Simulation summary

Task: estimate the r2SCAN result for Mo2Ga (space group I4/mmm, no. 139).
Answer: real part of the dielectric constant at a wavelength of 633 nm 13 and ε_2 at 633 nm 26

Q: What does r2SCAN give for Ca2Ir3GaGe4 (space group P-4m2, no. 115)?
A: The real part of the dielectric constant at a wavelength of 633 nm is -7.0 and the ε_2 at 633 nm is 12.

Q: What does r2SCAN give for Ti3NiIr2Al3 (space group P-62m, no. 189)?
A: The real part of the dielectric constant at a wavelength of 633 nm is 1.7 and the ε_2 at 633 nm is 27.

Task: estimate the r2SCAN result for ScCoSi2 (space group Immm, no. 71).
Answer: real part of the dielectric constant at a wavelength of 633 nm 5.4 and ε_2 at 633 nm 15

Q: What does r2SCAN give for NiIr (space group R-3m)?
A: The real part of the dielectric constant at a wavelength of 633 nm is -22 and the ε_2 at 633 nm is 28.

Task: estimate the r2SCAN result for Ba2Ga2Ge2P (space group C2/m, no. 12).
Answer: real part of the dielectric constant at a wavelength of 633 nm 7.5 and ε_2 at 633 nm 19

Q: What does r2SCAN give for CaRhSn2 (space group Cmcm, no. 63)?
A: The real part of the dielectric constant at a wavelength of 633 nm is 1.3 and the ε_2 at 633 nm is 13.

Task: estimate the r2SCAN result for Mg5Pt6Sn (space group Cmmm, no. 65).
Answer: real part of the dielectric constant at a wavelength of 633 nm -5.8 and ε_2 at 633 nm 14

Q: What does r2SCAN give for Mo3PdPtN (space group P2_13, no. 198)?
A: The real part of the dielectric constant at a wavelength of 633 nm is 0.30 and the ε_2 at 633 nm is 43.

Q: What does r2SCAN give for Ba2NiPd3Sn4 (space group P-4m2, no. 115)?
A: The real part of the dielectric constant at a wavelength of 633 nm is -6.9 and the ε_2 at 633 nm is 11.

Q: What does r2SCAN give for Mg3Pd4Ga2 (space group P-3m1)?
A: The real part of the dielectric constant at a wavelength of 633 nm is -7.7 and the ε_2 at 633 nm is 5.9.

Task: estimate the r2SCAN result for CrCoH (space group Pmma, no. 51).
Answer: real part of the dielectric constant at a wavelength of 633 nm 7.3 and ε_2 at 633 nm 35

Task: estimate the r2SCAN result for CaPtAu3 (space group Cmcm, no. 63).
Answer: real part of the dielectric constant at a wavelength of 633 nm -1.8 and ε_2 at 633 nm 18

Q: What does r2SCAN give for ScHfZnAl (space group P4mm, no. 99)?
A: The real part of the dielectric constant at a wavelength of 633 nm is 1.1 and the ε_2 at 633 nm is 26.

Q: What does r2SCAN give for LaZn2Si2 (space group P4/mmm, no. 123)?
A: The real part of the dielectric constant at a wavelength of 633 nm is -0.84 and the ε_2 at 633 nm is 25.

Q: What does r2SCAN give for Nb3VC2As2 (space group P3m1, no. 156)?
A: The real part of the dielectric constant at a wavelength of 633 nm is 0.25 and the ε_2 at 633 nm is 23.

Q: What does r2SCAN give for Ag7Ga2 (space group P-31m, no. 162)?
A: The real part of the dielectric constant at a wavelength of 633 nm is -22 and the ε_2 at 633 nm is 12.

Task: estimate the r2SCAN+rVV10 result for SnTe2Se (space group Cmcm, no. 63).
Answer: real part of the dielectric constant at a wavelength of 633 nm 0.36 and ε_2 at 633 nm 19

Q: What does r2SCAN give for Rh5Ir3 (space group Pmm2, no. 25)?
A: The real part of the dielectric constant at a wavelength of 633 nm is -34 and the ε_2 at 633 nm is 38.

Q: What does r2SCAN give for Mo2RhPd (space group P4/mmm, no. 123)?
A: The real part of the dielectric constant at a wavelength of 633 nm is -7.4 and the ε_2 at 633 nm is 40.

Task: estimate the r2SCAN result for MgTaIr2 (space group Pmmm).
Answer: real part of the dielectric constant at a wavelength of 633 nm 7.4 and ε_2 at 633 nm 20

Q: What does r2SCAN give for Ba2Mg3AuSn4 (space group P-4m2, no. 115)?
A: The real part of the dielectric constant at a wavelength of 633 nm is 6.4 and the ε_2 at 633 nm is 15.

Q: What does r2SCAN give for C15 lanthanum dialuminide?
A: The real part of the dielectric constant at a wavelength of 633 nm is -0.58 and the ε_2 at 633 nm is 24.

Q: What does r2SCAN give for YScW4 (space group F-43m, no. 216)?
A: The real part of the dielectric constant at a wavelength of 633 nm is 6.7 and the ε_2 at 633 nm is 30.

Q: What does r2SCAN give for Ti4VBi2 (space group I4/mcm, no. 140)?
A: The real part of the dielectric constant at a wavelength of 633 nm is 6.4 and the ε_2 at 633 nm is 26.

Task: estimate the r2SCAN result for PdAl4Ge (space group I41/amd).
Answer: real part of the dielectric constant at a wavelength of 633 nm 17 and ε_2 at 633 nm 34

Task: estimate the r2SCAN result for ScTiAl6 (space group P-6m2, no. 187).
Answer: real part of the dielectric constant at a wavelength of 633 nm 6.0 and ε_2 at 633 nm 29

Task: estimate the r2SCAN result for Ti5Rh4Ir (space group P4/mmm, no. 123).
Answer: real part of the dielectric constant at a wavelength of 633 nm 2.5 and ε_2 at 633 nm 23

Q: What does r2SCAN give for Hf4SnC2P (space group P-6m2, no. 187)?
A: The real part of the dielectric constant at a wavelength of 633 nm is -0.91 and the ε_2 at 633 nm is 21.

Task: estimate the r2SCAN result for ordered Hf0.9375Zr0.0625 (space group P-6m2, no. 187).
Answer: real part of the dielectric constant at a wavelength of 633 nm 6.1 and ε_2 at 633 nm 27

Task: estimate the r2SCAN result for TiRuRhSn (space group F-43m, no. 216).
Answer: real part of the dielectric constant at a wavelength of 633 nm 21 and ε_2 at 633 nm 20

Task: estimate the r2SCAN result for La3Pd4 (space group Cmcm, no. 63).
Answer: real part of the dielectric constant at a wavelength of 633 nm -1.7 and ε_2 at 633 nm 14